Simulation summary

* chalcopyrite copper aluminum sulfide (space group No. 122): the study of doping limits (r2SCAN, against HSE06's band edges) upper limit of the Fermi level under n-type doping, measured down from the CBM 1.48 eV, Fermi-level limit for hole doping, measured upward from the top of the valence band -0.28 eV